{"formula": "BiTe2Tl", "sg": "R-3m", "case": "point defect F_Te", "xc": "HSE06 hybrid DFT", "remark": "further charges may be stable", "(+/3-) charge transition level above the VBM [eV]": 0.65, "(+/3-) charge transition level below the CBM [eV]": 0.01}
{"formula": "kesterite Cu2Se4SnZn", "case": "point defect V_Zn", "xc": "r2SCAN with HSE06 band edges", "remark": "further charges may be stable", "(0/-) charge transition level above the VBM [eV]": 0.03, "(0/-) charge transition level below the CBM [eV]": 0.75, "(-/2-) charge transition level above the VBM [eV]": 0.11, "(-/2-) charge transition level below the CBM [eV]": 0.67}
{"formula": "Ba2O6PtZr", "sg": "Fm-3m", "case": "point defect V_O", "xc": "DD-RSH-CAM", "remark": "further charges may be stable", "(2+/+) charge transition level above the VBM [eV]": 0.85, "(2+/+) charge transition level below the CBM [eV]": 3.44, "(+/0) charge transition level above the VBM [eV]": 1.75, "(+/0) charge transition level below the CBM [eV]": 2.54}
{"formula": "ordered CdSe0.25S0.75", "sg": "Pmn2_1", "case": "point defect Se_Cd, Wyckoff position 4b at (0.24, 0.66, 0.98)", "xc": "DD-RSH-CAM", "(2+/+) charge transition level above the VBM [eV]": 0.58, "(2+/+) charge transition level below the CBM [eV]": 2.03, "(+/0) charge transition level above the VBM [eV]": 0.97, "(+/0) charge transition level below the CBM [eV]": 1.64, "(0/-) charge transition level above the VBM [eV]": 2.30, "(0/-) charge transition level below the CBM [eV]": 0.31}
{"formula": "Mg2P2Se6", "sg": "R-3", "case": "Mg vacancy", "xc": "HSE06 hybrid DFT", "remark": "further charges may be stable", "(+/0) charge transition level above the VBM [eV]": 0.12, "(+/0) charge transition level below the CBM [eV]": 2.88, "(0/2-) charge transition level above the VBM [eV]": 0.94, "(0/2-) charge transition level below the CBM [eV]": 2.06}
{"formula": "RhGeTe", "sg": "Pbca", "case": "Te vacancy", "xc": "DD-RSH-CAM", "(2+/+) charge transition level above the VBM [eV]": 0.19, "(2+/+) charge transition level below the CBM [eV]": 0.31}
{"formula": "H2O2PRb", "sg": "Pnma", "case": "point defect V_H", "xc": "DD-RSH-CAM", "remark": "From another starting structure this defect rearranged the whole cell, so a lower form exists, its energies are upper limits, and its levels may be wrong", "(+/0) charge transition level above the VBM [eV]": 4.18, "(+/0) charge transition level below the CBM [eV]": 5.58, "(0/-) charge transition level above the VBM [eV]": 6.42, "(0/-) charge transition level below the CBM [eV]": 3.34}
{"formula": "GeHf3O8", "sg": "I-42m", "case": "point defect Ge_Hf, 4d site at (0, 0.5, 0.25)", "xc": "HSE06 hybrid DFT", "(0/2-) charge transition level above the VBM [eV]": 4.49, "(0/2-) charge transition level below the CBM [eV]": 1.89}
{"formula": "B6HfO18Sr7", "sg": "R-3", "case": "point defect V_O, 18f site at (0.01, 0.74, 0.8)", "xc": "r2SCAN with HSE06 band edges", "(2+/+) charge transition level above the VBM [eV]": 2.97, "(2+/+) charge transition level below the CBM [eV]": 3.16, "(+/0) charge transition level above the VBM [eV]": 3.54, "(+/0) charge transition level below the CBM [eV]": 2.58, "(0/-) charge transition level above the VBM [eV]": 5.73, "(0/-) charge transition level below the CBM [eV]": 0.40}
{"formula": "4H-CSi", "case": "point defect H_i", "xc": "HSE06 hybrid DFT", "(+/-) charge transition level above the VBM [eV]": 1.77, "(+/-) charge transition level below the CBM [eV]": 1.37}
{"formula": "Cu2MgS3SeSi", "sg": "Cm", "case": "point defect H_i", "xc": "r2SCAN with HSE06 band edges", "(+/0) charge transition level above the VBM [eV]": 1.01, "(+/0) charge transition level below the CBM [eV]": 1.68, "(0/-) charge transition level above the VBM [eV]": 1.37, "(0/-) charge transition level below the CBM [eV]": 1.31}
{"formula": "Ag2BeGeS4", "sg": "I-4", "case": "point defect V_Ge", "xc": "HSE06 hybrid DFT", "remark": "further charges may be stable", "(2+/0) charge transition level above the VBM [eV]": 0.97, "(2+/0) charge transition level below the CBM [eV]": 1.69, "(0/2-) charge transition level above the VBM [eV]": 1.69, "(0/2-) charge transition level below the CBM [eV]": 0.97, "(2-/4-) charge transition level above the VBM [eV]": 2.53, "(2-/4-) charge transition level below the CBM [eV]": 0.13}
{"formula": "orthorhombic O3W", "sg": "Pbcn", "case": "point defect N_O, crystallographic site 8d, x/a = 0.22, y/b = 0.49, z/c = 0.01", "xc": "HSE06 hybrid DFT", "(+/-) charge transition level above the VBM [eV]": 1.66, "(+/-) charge transition level below the CBM [eV]": 1.22}
{"formula": "As2HfO7", "sg": "P2_1/c", "case": "point defect N_O, 4e (0.46, 0.07, 0.36)", "xc": "HSE06 hybrid DFT", "remark": "further charges may be stable", "(3+/2+) charge transition level above the VBM [eV]": 1.42, "(3+/2+) charge transition level below the CBM [eV]": 4.83, "(2+/+) charge transition level above the VBM [eV]": 1.95, "(2+/+) charge transition level below the CBM [eV]": 4.30, "(+/0) charge transition level above the VBM [eV]": 2.14, "(+/0) charge transition level below the CBM [eV]": 4.10}
{"formula": "Cd4Te3Se", "sg": "R3m", "case": "Te vacancy, site 3a at 0 0 0.94", "xc": "HSE06 hybrid DFT", "(2+/0) charge transition level above the VBM [eV]": 0.86, "(2+/0) charge transition level below the CBM [eV]": 0.33}
{"formula": "BaAu2O4", "sg": "I41/a", "case": "F on O's site", "xc": "HSE06 hybrid DFT", "(+/0) charge transition level above the VBM [eV]": 1.70, "(+/0) charge transition level below the CBM [eV]": 1.39}
{"formula": "BeGe2N4Zn", "sg": "I-4", "case": "point defect Mn_Zn", "xc": "HSE06 hybrid DFT", "(2+/+) charge transition level above the VBM [eV]": 0.05, "(2+/+) charge transition level below the CBM [eV]": 3.78, "(+/0) charge transition level above the VBM [eV]": 0.81, "(+/0) charge transition level below the CBM [eV]": 3.01}
{"formula": "ordered AgGaTe0.5S1.5", "sg": "C2", "case": "point defect V_Te", "xc": "r2SCAN with HSE06 band edges", "(2+/0) charge transition level above the VBM [eV]": 0.76, "(2+/0) charge transition level below the CBM [eV]": 1.15, "(0/-) charge transition level above the VBM [eV]": 1.23, "(0/-) charge transition level below the CBM [eV]": 0.68, "(-/2-) charge transition level above the VBM [eV]": 1.66, "(-/2-) charge transition level below the CBM [eV]": 0.26}
{"formula": "chalcopyrite In0.5Ga0.5P", "case": "point defect Ga_i", "xc": "r2SCAN with HSE06 band edges", "remark": "further charges may be stable", "(3+/2+) charge transition level above the VBM [eV]": 0.22, "(3+/2+) charge transition level below the CBM [eV]": 1.75, "(2+/+) charge transition level above the VBM [eV]": 0.55, "(2+/+) charge transition level below the CBM [eV]": 1.42, "(+/0) charge transition level above the VBM [eV]": 1.95, "(+/0) charge transition level below the CBM [eV]": 0.01}
{"formula": "CO5Sr3", "sg": "I4/mcm", "case": "point defect F_O, Wyckoff position 4c at (0, 0, 0)", "xc": "DD-RSH-CAM", "remark": "further charges may be stable", "(+/0) charge transition level above the VBM [eV]": 7.28, "(+/0) charge transition level below the CBM [eV]": 1.09}
{"formula": "rhombohedral double perovskite Ba2BiO6Sb", "case": "point defect Pb_Bi", "xc": "HSE06 hybrid DFT", "(+/-) charge transition level above the VBM [eV]": 0.92, "(+/-) charge transition level below the CBM [eV]": 1.95}
{"formula": "AlFeIrTi", "sg": "F-43m", "case": "point defect V_Ti", "xc": "r2SCAN with HSE06 band edges", "(2-/4-) charge transition level above the VBM [eV]": 1.10, "(2-/4-) charge transition level below the CBM [eV]": 0.52}
{"formula": "Mg2Ge3O8", "sg": "C2/m", "case": "Al on Ge's site, site 2a at 0 0 0", "xc": "r2SCAN with HSE06 band edges", "remark": "further charges may be stable", "(0/-) charge transition level above the VBM [eV]": 1.53, "(0/-) charge transition level below the CBM [eV]": 3.78}
{"formula": "Sc2TeS2", "sg": "Immm", "case": "interstitial Te", "xc": "DD-RSH-CAM", "remark": "further charges may be stable", "(4+/0) charge transition level above the VBM [eV]": 0.12, "(4+/0) charge transition level below the CBM [eV]": 1.65}